compound	space group	case	method	calculated bandgap energy [eV]
HfIr6Sn	Cmmm	Cmmm order	r²SCAN	0.00
trigonal Ga3TiSn2N2	P3m1	-	r²SCAN	0.00